Task: estimate the PBEsol + Boltzmann transport with a constant mean free path result for alpha-Ta5Si3 (space group I4/mcm) (r2SCAN structure) (remark: not checked against measurements).
Answer: transverse ordinary magnetoresistance Δρ/ρ$_0$ (three-axis mean, B × mean free path = 100 T·nm) 3.7 %, transverse ordinary magnetoresistance Δρ/ρ$_0$ (three-axis mean, B × mean free path = 1000 T·nm) 66 %, longitudinal orbital MR (three-axis average, field × mean free path = 100 T nm) 2.0 % and longitudinal orbital MR (three-axis average, field × mean free path = 1000 T nm) 27 %

Task: estimate the PBEsol on HSE06 geometries result for the Fe–Zn complex (Fe$_{\mathrm{i}}$–Zn$_{\mathrm{Si}}$) in Si (charge -1, spin 3/2, about C3v symmetry, nucleus: Si with 4 Si at 2.34 to 2.39 Å and 1 Fe at 2.46 Å, 2.46 Å from the atom with the most spin, mean of 3 alike) (remark: the isotropic part lacks core polarization).
Answer: ²⁹Si isotropic hyperfine coupling constant 2.11 MHz and ²⁹Si anisotropic hyperfine parameter b (with A∥ = a + 2b) 1.44 MHz

Q: What does r2SCAN give for interstitially dissolved O at the [1-10] symmetric tilt Σ3 (111) grain boundary in CsCl-type RhAl (one segregated atom for every 0.61 nm² of boundary) (remark: not checked against measurements; the fracture surfaces are metastable)?
A: The effect of solute on work of separation, per solute atom, Rice-Wang (positive = cohesion-enhancing, negative = embrittling), ground-state solute site on either fracture surface is -1.92 eV, the ΔW$_{sep}$ per unit area with the solute on its preferred fracture surface, at the most stable site is -0.50 J/m² and the free-surface segregation energy ΔE$_{seg}$^FS in RhAl, relative to the solute on an interstitial bulk site, for the most stable site on either fracture surface (negative = segregation favored) is -3.19 eV.

Task: estimate the PBEsol on HSE06 geometries result for Ti replacing Hf (Ti$_{\mathrm{Hf}}$) in monoclinic ZrHfO$_4$ (space group Pc) (polar orthorhombic phase, Hf and Zr in alternate (001) planes, charge -1, spin 1/2, about C1 symmetry, nucleus: Zr with 7 O at 2.05 to 2.25 Å, 3.42 Å from the atom with the most spin) (remark: hardly checked against measurements for such a metal; the isotropic part lacks core polarization).
Answer: ⁹¹Zr anisotropic hyperfine coupling constant b (A∥ = a + 2b) 0.02 MHz

Q: What does LAK on r2SCAN geometries give for a Ga atom (with a share of the trapped electrons; neighbours O at 1.95, 2.03 and 2.03 Å; nearest metal Zn at 2.50 Å; 2.89 Å from the defect) at interstitial H (charge -1; as a hydroxyl; nearest metals Zn at 2.5 Å, In at 2.7 Å, In at 2.8 Å, Ga at 2.9 Å and Zn at 2.9 Å) in amorphous phase of In-Ga-Zn-O with 2:2:1 cation stoichiometry (remark: such values missed their lab check; a learned potential made the glass; it may ionize in a larger cell; metals trap two of the electrons, and in HSE06 such forms are almost never as stable as charge +1; includes a lasting rearrangement of the glass)?
A: The ⁷¹Ga quadrupolar coupling constant C_Q is -23.9 MHz and the electric field gradient asymmetry parameter is 0.76.

Q: What does PBEsol ΔSCF on r2SCAN+rVV10 geometries give for a Hf atom (bonded to 4 F, and to 2 Cu of the surface) of intact adsorbed HfF4 on clean Cu(111) surface (θ = 1.14 nm⁻²) (remark: its lab check passed, but had no case like this; its calibration, in a metal, may not carry over; less sure for a transition metal in a compound)?
A: The Hf 4f7/2 core-electron binding energy (CEBE) from E$_F$ on a scale anchored to one measured line is 16.27 eV.

Q: What does HSE06 ΔSCF on r2SCAN geometries give for a Ga atom (neighbours O at 1.83, 1.85 and 1.87 Å; H at 1.61 Å; nearest metal Zn at 2.87 Å; 1.61 Å from the defect) at an O vacancy holding two H (charge 0; as two H on metals; the missing O was bonded to 2 Ga and 1 Zn; nearest metals Zn at 1.9 Å, Ga at 1.9 Å, Ga at 2.1 Å, Ga at 3.0 Å and Ga at 3.1 Å) in amorphous phase of In-Ga-Zn-O with 1:1:4 cation stoichiometry (remark: not checked against measurements; a learned potential made the glass; includes a lasting rearrangement of the glass)?
A: The E$_B$(Ga 2p) − ⟨E$_B$(Ga 2p, defect-free film)⟩ is 0.12 eV.

Task: estimate the ωB97M-V//ωB97X-D3(BJ) result for gaseous AlMe(OAc) (name: (acetato)(methyl)aluminium) (remark: not checked against measurements).
Answer: first vertical ionization energy 6.90 eV, first adiabatic ionization energy 5.80 eV, vertical electron affinity 0.49 eV, AEA 0.98 eV and VDE (anion) 1.40 eV

Q: What does PBE0-D3(BJ)//ωB97X-D3(BJ) give for gaseous CuCp(thf) (name: (cyclopentadienyl)(tetrahydrofuran)copper) (remark: not checked against measurements; the double hybrid and the other functionals disagree)?
A: The first adiabatic ionization energy is 6.37 eV.

Q: What does ωB97M-V//ωB97X-D3(BJ) give for the reaction Ni(CO)$_2$(NH$_3$)(g) + e⁻ → Ni(CO)(NH$_3$)(g) + CO⁺(g) + 2e⁻ (remark: not checked against measurements)?
A: The 0 K thermochemical limit for the reaction is 15.20 eV.

Task: estimate the PBEsol on HSE06 geometries result for a Mo interstitial defect (Mo$_{\mathrm{i}}$) in baddeleyite-type HfO$_2$ (charge +2, spin 1, about Ci symmetry, nucleus: Hf with 7 O at 2.03 to 2.23 Å, 3.83 Å from the atom with the most spin, mean of 2 alike) (remark: the ground state is unsure).
Answer: net spin within the atom's Voronoi cell 0.007 electrons

Q: What does r2SCAN give for an O atom (bonded to 2 In and 2 Zn; 3.23 Å from the defect) at an O vacancy holding one H (charge +1; as H on metal; the missing O was bonded to 3 In and 1 Zn; nearest metals In at 2.0 Å, In at 2.3 Å, In at 2.5 Å, Zn at 2.6 Å and Zn at 2.6 Å) in amorphous oxide of In and Zn in the atomic ratio 1:1 (remark: not checked against measurements; a learned potential made the glass; without the cell's charged background, about 0.2 eV higher per unit of positive charge; with the core hole its sign may differ)?
A: The initial-state contribution to the O 1s binding energy shift from the average over O atoms in the defect-free film is 0.22 eV and the initial-state contribution to the O 1s binding energy shift, referenced to the same atom with no defect present is 0.07 eV.